Computed values

m-ZrO₂ (110) slab in vacuum (P21/c, 8 cation layers), 3 HF adsorbed on each surface per 39 Å² cell | PBEsol on r2SCAN+rVV10 geometries (remark: not checked against measurements; sensitive to the arrangement of H) | absolute difference in E_vac between the top and bottom surfaces 0.00 eV
substrate-free Hf₀.₅Zr₀.₅O₂ film 6 cation layers thick, cut parallel to the (100) plane of the antipolar Pbca crystal, indexed with a = 10.0 Å, b = 5.2 Å, c = 5.1 Å, alternating Hf/Zr layers, coverage of 4 H₂O per 27 Å² surface cell on each side | LDA on r2SCAN+rVV10 geometries (remark: not checked against measurements; some molecules are loosely bound and turn easily; sensitive to the arrangement of H) | absolute difference in E_vac between the top and bottom surfaces 0.01 eV
freestanding (100)-oriented tetragonal HfO₂ (P42/nmc) thin film with a thickness of 8 cation layers, Miller indices referred to a 3.6 × 3.6 × 5.2 Å cell, 3 HF adsorbed per 37 Å² surface cell on each side | PBEsol on r2SCAN+rVV10 geometries (remark: not checked against measurements; it may have no barrier to the lower form; sensitive to the arrangement of H; only metastable) | absolute difference in E_vac between the top and bottom surfaces 0.00 eV